Computed values

Formula, Case, Method, Effective coordination number of O, Mean bond length of O [Å]
antipolar orthorhombic (Pbca) HfO2 with La on 3.12% of the cation sites and V on 3.12% of the cation sites, "stress-free, one quasi-random Hf30LaVO64 cell", r²SCAN+rVV10, 3.4, 2.123
zinc blende Zn0.67Mg0.33O with Ca on 8.33% of the cation sites, "stress-free, one quasi-random Zn28Mg16Ca4O48 cell", r²SCAN+rVV10, 3.9, 1.981
layered hexagonal (held flat) Zn0.67Mg0.33O with Sc on 4.17% of the cation sites and compensating vacancies on 2.08% of the cation sites, "stress-free, one quasi-random Zn29Mg16Sc2O48 cell", r²SCAN+rVV10, 4.6, 2.034
Y-doped polar orthorhombic Hf₀.₅Zr₀.₅O₂ (Pca2₁) with Y on 12.5% of cation sites and charge-compensating vacancies on 3.12% of O sites, "polar-phase (001) in-plane lattice, ε_∥ = 0%, this phase in its lowest-energy epitaxial orientation, single quasirandom Hf₁₄Zr₁₄Y₄O₆₂ supercell", r²SCAN+rVV10, 3.4, 2.144
"barium and tantalum co-doped o-HfO₂ (Pbcn), dopant contents 6.25% Ba and 12.5% Ta of cation sites", "fully relaxed Hf₂₆Ta₄Ba₂O₆₄ supercell, one special quasi-random structure", r²SCAN+rVV10, 2.7, 2.072
"lanthanum and phosphorus co-doped o-HfO₂ (Pbcn), dopant contents 3.12% La and 3.12% P of cation sites", "fully relaxed Hf₃₀LaPO₆₄ supercell, one special quasi-random structure", r²SCAN+rVV10, 2.7, 2.043
"orthorhombic antipolar Hf₀.₅Zr₀.₅O₂ (space group No. 61, Pbca) containing strontium on 3.12% of its cation sites and charge-balancing oxygen vacancies on 1.56% of its O sites", "polar-phase (001) in-plane lattice, ε_∥ = -2%, this phase in its lowest-energy epitaxial orientation, single quasirandom Zr₁₆Hf₁₅SrO₆₃ supercell", r²SCAN+rVV10, 3.4, 2.136
"cerium-doped zinc blende Zn₀.₆₇Mg₀.₃₃O, 2.08% of cation sites, with vacancy compensation on 2.08% of cation sites", "fully relaxed Zn₃₀Mg₁₆CeO₄₈ supercell, one special quasi-random structure", r²SCAN+rVV10, 3.9, 1.969
B1-phase Zn₀.₆₇Mg₀.₃₃O with Ce occupying 4.17% of the cation sites and 4.17% of the cation sites vacant for charge compensation, "fully relaxed Zn₂₈Mg₁₆Ce₂O₄₈ supercell, one special quasi-random structure", r²SCAN+rVV10, 5.6, 2.118